Q: What does r2SCAN + transition-state theory give for H_i in a-In-Ga-Zn-O (In:Ga:Zn = 2:1:3) (162-atom sample no. 7) (remark: a learned potential made the glass; the activation energy is too high, to judge by measurements)?
A: The log10 of the defect's diffusivity in cm²/s (at 100 °C, Fermi level at the conduction band minimum, with trapping at charge -1) is -17.0, the log10 of the defect's diffusivity in cm²/s (at 200 °C, Fermi level at the conduction band minimum, with trapping at charge -1) is -13.8 and the log10 of the defect's diffusivity in cm²/s (at 300 °C, Fermi level at the conduction band minimum, with trapping at charge -1) is -11.7.